Computed values

[r2SCAN meta-GGA] ScTh2O2S3 (I4/mmm, #139): width of the clear window above the lowest plasmon = 0.00 eV, width of the hyperbolic range of photon energy = 0.59 eV, chroma C* = 6, lightness L* = 48, redness a* = -3, yellowness b* = -6
[r2SCAN meta-GGA] Mg14Ti7O12N9 (P-3m1): width of the clear window above the lowest plasmon = 0.00 eV, width of the hyperbolic range of photon energy = 0.34 eV, chroma C* = 5, lightness L* = 38, redness a* = 2, yellowness b* = -4
[r2SCAN meta-GGA] Cd2B9N9 (P-1, #2): width of the clear window above the lowest plasmon = 0.04 eV, width of the hyperbolic range of photon energy = 1.36 eV, chroma C* = 18, lightness L* = 57, redness a* = -5, yellowness b* = 17
[r2SCAN meta-GGA] Hf3TaC2N2 (R-3m, #166): width of the clear window above the lowest plasmon = 0.00 eV, width of the hyperbolic range of photon energy = 0.00 eV, chroma C* = 55, lightness L* = 86, redness a* = 0.00, yellowness b* = 55
[r2SCAN meta-GGA] Sc5HfTi2N8 (P2/m): width of the clear window above the lowest plasmon = 0.00 eV, width of the hyperbolic range of photon energy = 0.09 eV, chroma C* = 12, lightness L* = 44, redness a* = 11, yellowness b* = -5
[r2SCAN meta-GGA] KNa3Si8 (P6/mmm): width of the clear window above the lowest plasmon = 0.00 eV, width of the hyperbolic range of photon energy = 0.76 eV, chroma C* = 27, lightness L* = 47, redness a* = 27, yellowness b* = -5
[r2SCAN meta-GGA] KBa3Ta4O12 (Im-3m, #229): width of the clear window above the lowest plasmon = 2.95 eV, width of the hyperbolic range of photon energy = 0.00 eV, chroma C* = 79, lightness L* = 46, redness a* = 65, yellowness b* = 45
[r²SCAN+rVV10] Li8Cu3HgGe4 (P-43m): width of the clear window above the lowest plasmon = 0.00 eV, width of the hyperbolic range of photon energy = 0.00 eV, chroma C* = 37, lightness L* = 50, redness a* = 32, yellowness b* = -18
[r2SCAN meta-GGA] Ac2Nb2O7 (Fd-3m, #227): width of the clear window above the lowest plasmon = 0.00 eV, chroma C* = 5, lightness L* = 42, redness a* = -4, yellowness b* = -3, least plasma energy over polarisations = 0.81 eV
[r2SCAN meta-GGA] LiTi6N8 (Fm-3m, #225): width of the clear window above the lowest plasmon = 0.00 eV, width of the hyperbolic range of photon energy = 0.00 eV, chroma C* = 11, lightness L* = 74, redness a* = -11, yellowness b* = 3
[r²SCAN+rVV10] Lu3AsSeS (Imm2, #44): width of the clear window above the lowest plasmon = 0.00 eV, width of the hyperbolic range of photon energy = 0.00 eV, chroma C* = 33, lightness L* = 47, redness a* = 32, yellowness b* = -6
[r2SCAN meta-GGA] BaSr2Hf6N9 (P-3m1, #164): width of the clear window above the lowest plasmon = 0.00 eV, width of the hyperbolic range of photon energy = 0.00 eV, chroma C* = 29, lightness L* = 34, redness a* = 18, yellowness b* = -23
[r2SCAN meta-GGA] Sr6CaBi2F10 (I4/mmm): width of the clear window above the lowest plasmon = 1.71 eV, width of the hyperbolic range of photon energy = 1.96 eV, yellowness b* = 69, transmittance of daylight through a film 10 nm thick = 98 %, mean absorption of a small sphere in water from 700 to 1350 nm = 43.0 μm² per μm³, mean absorption of a small sphere in water from 400 to 700 nm = 4.7 μm² per μm³
[r2SCAN meta-GGA] NaAl4W3Re4O27 (Pc, #7): width of the clear window above the lowest plasmon = 1.29 eV, width of the hyperbolic range of photon energy = 0.26 eV, chroma C* = 49, lightness L* = 25, redness a* = 45, yellowness b* = -20
[r2SCAN meta-GGA] NbSe4 (P4/mcc): width of the clear window above the lowest plasmon = 0.12 eV, width of the hyperbolic range of photon energy = 0.33 eV, chroma C* = 4, lightness L* = 67, redness a* = 2, yellowness b* = -4
[r²SCAN+rVV10] Sr3DyO4 (C2/m, #12): width of the clear window above the lowest plasmon = 2.91 eV, width of the hyperbolic range of photon energy = 0.00 eV, chroma C* = 92, lightness L* = 55, redness a* = 52, yellowness b* = 76
[r²SCAN+rVV10] LiTaO2 (R-3m, #166): width of the clear window above the lowest plasmon = 0.34 eV, width of the hyperbolic range of photon energy = 2.64 eV, chroma C* = 1, lightness L* = 84, redness a* = 0.00, yellowness b* = 1
[r2SCAN meta-GGA] Cu13Al2SnS16 (Pmm2, #25): width of the clear window above the lowest plasmon = 0.18 eV, width of the hyperbolic range of photon energy = 0.00 eV, chroma C* = 11, lightness L* = 34, redness a* = 7, yellowness b* = -8
[r2SCAN meta-GGA] Ba7O6 (I4/mmm, #139): width of the clear window above the lowest plasmon = 0.02 eV, width of the hyperbolic range of photon energy = 0.00 eV, chroma C* = 9, lightness L* = 36, redness a* = 9, yellowness b* = 0.0
[r²SCAN+rVV10] SrHf3S6 (C2/m): width of the clear window above the lowest plasmon = 1.02 eV, width of the hyperbolic range of photon energy = 1.11 eV, chroma C* = 23, lightness L* = 45, redness a* = 2, yellowness b* = -23
[r2SCAN meta-GGA] CaNdO2 (I4_1/amd, #141): width of the clear window above the lowest plasmon = 2.39 eV, width of the hyperbolic range of photon energy = 0.13 eV, chroma C* = 28, lightness L* = 91, redness a* = -12, yellowness b* = 25
[r2SCAN meta-GGA] LiZr3N4 (Pm-3m, #221): width of the clear window above the lowest plasmon = 0.60 eV, width of the hyperbolic range of photon energy = 0.00 eV, chroma C* = 18, lightness L* = 47, redness a* = -10, yellowness b* = -16
[r2SCAN meta-GGA] W6O15N (Cm, #8): width of the clear window above the lowest plasmon = 1.03 eV, width of the hyperbolic range of photon energy = 0.38 eV, chroma C* = 30, lightness L* = 53, redness a* = 15, yellowness b* = 25
[r2SCAN meta-GGA] Ti2O2N (Immm, #71): width of the clear window above the lowest plasmon = 1.19 eV, width of the hyperbolic range of photon energy = 1.45 eV, chroma C* = 5, lightness L* = 54, redness a* = 0.00, yellowness b* = -5